With DFT-r2SCAN, we obtain for the (0 0 1) surface of ZrNiSi$_{2}$ (Cmcm) (13.4 Å thick) a D(E) averaged from about 0.2 eV below to about 0.2 eV above E$_{F}$ of 0.299 states/eV per atom.
Calculations on the (1 0 0) surface of Sc$_{2}$Ru$_{3}$In (Cmmm) (4.4 Å thick) with DFT-r2SCAN yield an electron work function of 3.90 eV.
With DFT-r2SCAN, we obtain for a lead substitutional on aluminum (Pb$_\text{Al}$) in Zr$_{2}$ZnAl (I4/mmm) (1/8 substitution) a substitutional energy of 0.52 eV.
Calculations on the (0 1 0) surface of Ag$_{2}$MnCr$_{2}$S$_{6}$ (C2/m) (5.1 Å thick) with PBEsol+DMFT yield a largest local d moment surviving at long times in the paramagnet of 3.313 μ_B and a largest instantaneous d-shell moment m$_{inst}$ of 3.525 μ_B.
Calculations on IrPt$_{11}$Pd$_{8}$Si$_{10}$ (C2) with DFT-PBEsol yield a D(E) averaged from about 0.4 eV below to about 0.4 eV above E$_{F}$ of 0.371 states/eV per atom.
Calculations on a tantalum substitutional on scandium (Ta$_\text{Sc}$) in ScTi$_{2}$InC (P2/m) (1/6 substitution) with DFT-r2SCAN yield a cell length a of 4.256 angstrom, a unit-cell parameter b of 4.256 angstrom, a unit-cell edge length c of 4.442 angstrom, an average of the 2 shortest interatomic distances from the doping site of 2.206 angstrom and a volume change per atom of -0.961 %.
Calculations on neutral Li_i in Co1 Mg2 O6 W1 (R3, No. 146) (supercell size: 40 atoms, reference: pure elements) with DFT-HSE06 yield a defect formation enthalpy ΔH$_{f}$ of 0.04 eV.
With DFT-HSE06, we obtain for a neutral missing sulfur atom (v$_\text{S}$) (site 2 of 2) in a sheet of ZrS$_{2}$Br$_{2}$ (30-atom cell, chemical potentials of the pure elements) a defect formation enthalpy ΔH$_{f}$ of 0.29 eV.
Calculations on the (1 0 1) surface of UBi$_{2}$ (P4/nmm) (7.9 Å thick) with PET-OMat-S (machine-learned potential) (remark: not the ground state) yield an E$_{surf}$ of 0.66 J m-2.
Calculations on MnRuP$_{4}$ (P2/m) with DFT-PBEsol yield a net magnetization of 0.16 μB/atom.
Calculations on a (100) slab of Co$_{3}$PtPd$_{2}$ (slab thickness of about 11 Å, indexed in the ordered cell, Pd atoms nearest the surface replaced with Ir) with HISS yield a net magnetization of 1.36 μB/atom.
With DFT-PBEsol, we obtain for the (1 0 0) surface of Co$_{3}$Ni (I4/mmm) (3.5 Å thick) a D(E) averaged from about 0.2 eV below to about 0.2 eV above E$_{F}$ of 1.224 states/eV per atom and a maximum site-projected spin moment of 1.854 μ_B.
With ωB97X, we obtain for AgAlGeSe$_{4}$ (I$\bar{4}$) a computed maximum gap around the Fermi energy of 6.805 eV and a computed E$_{gap}$ (HOMO-LUMO) of 6.805 eV. Experiment gives AgAlGeSe4 (phase not stated) a band gap of 2.02 eV.
With DFT (LDA), we obtain for a cadmium substitutional on aluminum (Cd$_\text{Al}$) in AlSnO$_{3}$ (P$\bar{3}$1m) (1/6 substitution) (remark: doubtful: it includes the strain energy of another functional's geometry) a substitutional energy of 8.41 eV.
With DFT-r2SCAN, we obtain for the (1 0 0) surface of HfWO$_{4}$ (Cmmm) (10.2 Å thick) an electron work function of 4.73 eV.
With DFT-r2SCAN, we obtain for LaSc$_{2}$Ga$_{2}$ (Fmmm) a D(E) averaged from about 0.4 eV below to about 0.4 eV above E$_{F}$ of 0.876 states/eV per atom.
With r2SCAN+rVV10, we obtain for neutral interstitial hydrogen (H$_\text{i}$) in KAg$_{3}$CdC$_{6}$N$_{6}$ (P312) (34-atom cell, chemical potentials of the pure elements) (remark: doubtful: it includes the strain energy of another functional's geometry) a defect formation enthalpy ΔH$_{f}$ of 1.52 eV.
With PET-OMat-S (machine-learned potential), we obtain for FeSeS (P2$_{1}$/c) (remark: without LO-TO splitting) a highest optical phonon frequency at Γ of 386 1/cm.
Calculations on a neutral platinum-on-niobium antisite defect (Pt$_\text{Nb}$) in Nb$_{2}$PtNi (P4/mmm) (32-site supercell) with DFT-HSE06 yield a D(E) averaged from about 0.4 eV below to about 0.4 eV above E$_{F}$ of 0.535 states/eV per atom.
With MS-PBEl, we obtain for a tantalum substitutional on niobium (Ta$_\text{Nb}$) in Cs$_{2}$RbNbOF$_{5}$ (I4mm) (1/4 substitution) (remark: doubtful: it includes the strain energy of another functional's geometry) a substitutional energy of 0.32 eV.
Calculations on Sc$_{4}$SbBi$_{3}$ (P2/c) with PET-OMAD-S (machine-learned potential) yield a polycrystalline shear modulus in the Voigt-Reuss-Hill approximation of 34.97 GPa, a Young's modulus (Voigt–Reuss–Hill average) of 88.50 GPa and a polycrystalline Poisson's ratio ν (Hill average) of 0.266.
Calculations on the (1 0 0) surface of YNiGe$_{2}$ (Cmcm) (4.0 Å thick) with r2SCAN+rVV10 yield a D(E) averaged from about 0.2 eV below to about 0.2 eV above E$_{F}$ of 0.683 states/eV per atom.
Calculations on Na$_{2}$FeBr$_{4}$ (Cmmm) with r2SCAN+rVV10 yield an E$_{form}$ of -1.48 eV/atom.
Calculations on Ag$_{2}$CuAl$_{4}$ (Imm2) with EAM (force field) yield a softest optical mode frequency at q = 0 (negative if unstable) of 48.86 1/cm.
With DFT-r2SCAN, we obtain for a neutral Fe-on-Pt antisite (next to 4 Fe, 4 Ni and 4 Pt) in FePt4Ni3 (P4mm) (32-atom cell) a D(E) averaged from about 0.4 eV below to about 0.4 eV above E$_{F}$ of 0.841 states/eV per atom, a near-E$_{F}$ spin polarization of -54.17 %, a net magnetic moment of the simulation cell (spin only) of 30.86 μ_B and a maximum site-projected spin moment of 3.354 μ_B.
Calculations on a neutral aluminum-on-cobalt antisite defect (Al$_\text{Co}$) in Co$_{2}$PtCu$_{12}$Al (C2/m) (32-site supercell) with DFT-r2SCAN yield a D(E) averaged from about 0.4 eV below to about 0.4 eV above E$_{F}$ of 0.339 states/eV per atom, a near-E$_{F}$ spin polarization of -13.91 %, a net magnetic moment of the simulation cell (spin only) of 5.661 μ_B and a maximum site-projected spin moment of 1.924 μ_B.
Calculations on the point defect Hf_Bi in Bi1 I6 In1 Na2 (R3, No. 146) (on 1 of 4 sublattice sites) with DFT (LDA) (remark: doubtful: it includes the strain energy of another functional's geometry) yield a substitutional energy of -1.00 eV.
With rVV10, we obtain for TaTi$_{2}$SnSe$_{8}$ (P3m1) a bulk modulus of 38 GPa.
With r2SCAN+rVV10, we obtain for a platinum substitutional on zirconium (Pt$_\text{Zr}$) in CdI2-type ZrTe$_{2}$ (1/9 substitution) (remark: doubtful: it includes the strain energy of another functional's geometry) a substitutional energy of 3.02 eV.
With DFT-HSE06, we obtain for a germanium substitutional on oxygen (Ge$_\text{O}$) (site 3 of 8) in Cu$_{2}$Nb$_{8}$O$_{21}$ (C2/m) (1/21 substitution) a substitutional energy of 8.26 eV.
With DFT-PBEsol, we obtain for Zr$_{3}$Pt$_{2}$AuAl$_{3}$ (P$\bar{6}$2m) a bulk modulus of 158 GPa.
Calculations on Nb$_{3}$Cd$_{2}$ (Fmmm) with PET-MAD-S 1.6 (machine-learned potential) yield a volume of 19.3 Å^3/atom.